Calculated properties

crystal  symmetry  system  method  remark  result
Au2Cu13  P-1  Li substituting for Au, 1 in 4  HISS  -  density of states within about 0.4 eV of the Fermi energy 0.222 states/eV per atom
Rh6ScAs4  P-6m2, No. 187  point defect Si(As) (9-fold site), 1 of 12 replaced  OFR2  -  density of states within about 0.4 eV of the Fermi energy 0.532 states/eV per atom
Au7Pd5Ba  C2, No. 5  -  DFT-r2SCAN  -  density of states within about 0.4 eV of the Fermi energy 0.455 states/eV per atom
Ti2HfN4  Cmcm, No. 63  -  DFT-r2SCAN  -  density of states within about 0.4 eV of the Fermi energy 0.069 states/eV per atom
PtNi17Si6  C2, No. 5  -  GAM  -  density of states within about 0.4 eV of the Fermi energy 0.771 states/eV per atom
AuCu3Eu2Ge4  C222, No. 21  -  DFT-PBEsol  -  density of states within about 0.4 eV of the Fermi energy 1.567 states/eV per atom; spin polarisation of the electronic states near the Fermi level 80.17 %; highest spin magnetic moment among all atomic sites 6.460 μB; enthalpy of mixing ΔH_mix from the I4/mmm end members EuCu2Ge2 and EuAu2Ge2 0.710 meV/atom
palladium(II) bromide  P4_2/mnm, No. 136  -  rev-vdW-DF2  -  density of states within about 0.4 eV of the Fermi energy 0.513 states/eV per atom
Ga2WHf2  P4/mbm, No. 127  -  r²SCAN+rVV10  -  density of states within about 0.4 eV of the Fermi energy 0.516 states/eV per atom
Zr2InN  P63/mmc  -  MS-PBEl  -  density of states within about 0.4 eV of the Fermi energy 0.388 states/eV per atom
In4Pd3Pt  R3, No. 146  -  DFT-HSE06  -  density of states within about 0.4 eV of the Fermi energy 0.243 states/eV per atom
ZnTi6Te2  P-62m, No. 189  neutral point defect V(Ti) (11-fold site), supercell of 27 atoms  DFT (LDA)  -  density of states within about 0.4 eV of the Fermi energy 0.840 states/eV per atom
ULiN2  I4_1/amd, No. 141  -  PBEsol+SOC  doubtful  density of states within about 0.4 eV of the Fermi energy 0.874 states/eV per atom; highest spin magnetic moment among all atomic sites 0.572 μB; maximum absolute site-resolved orbital moment m_orb 0.644 μB
Sn2In3CoCa3  P-62m, No. 189  -  DFT-r2SCAN  -  density of states within about 0.4 eV of the Fermi energy 0.484 states/eV per atom
InAgAuPd  P4_2/mmc, No. 131  neutral point defect V(In), supercell of 32 atoms  DFT-PBEsol  -  density of states within about 0.4 eV of the Fermi energy 0.347 states/eV per atom
TaSi2  P3112  Ru substituting for Ta, 1 in 9  DFT-r2SCAN  -  density of states within about 0.4 eV of the Fermi energy 0.258 states/eV per atom
dizirconium silicide  I4/mcm, No. 140  -  DFT (LDA)  -  density of states within about 0.4 eV of the Fermi energy 0.621 states/eV per atom
Sn6GeSi5  Pm, No. 6  point defect Al(Si) (site 3 of 5), 1 of 10 replaced  HISS  -  density of states within about 0.4 eV of the Fermi energy 0.142 states/eV per atom
ZnPd2Pt9  P4/mmm, No. 123  neutral point defect V(Zn), supercell of 48 atoms  BEEF-vdW  -  density of states within about 0.4 eV of the Fermi energy 1.262 states/eV per atom
Al3Fe2Si  Fd-3m, No. 227  -  mTASK  -  density of states within about 0.4 eV of the Fermi energy 0.473 states/eV per atom
InAuNi4  F-43m, No. 216  point defect Hg(Au), 1 of 4 replaced  DFT-r2SCAN  not the ground state; doubtful  density of states within about 0.4 eV of the Fermi energy 1.013 states/eV per atom
Ti5Hf5Ge6  Amm2, No. 38  neutral point defect V(Hf) (next to 5 Ge, 6 Hf and 4 Ti), supercell of 32 atoms  DFT-r2SCAN  -  density of states within about 0.4 eV of the Fermi energy 0.556 states/eV per atom
Nb3Ta4ZrN8  P3m1, No. 156  point defect S(N) (site 6 of 8), 12.5% S substitution  DFT-r2SCAN  -  density of states within about 0.4 eV of the Fermi energy 0.333 states/eV per atom
HgZnV6N  I4/mmm, No. 139  -  SG4  -  density of states within about 0.4 eV of the Fermi energy 0.956 states/eV per atom
V3Ta3SiGe2  P-62m, No. 189  -  DFT (LDA)  -  density of states within about 0.4 eV of the Fermi energy 0.954 states/eV per atom; spin polarisation of the electronic states near the Fermi level -2.60 %; highest spin magnetic moment among all atomic sites 0.486 μB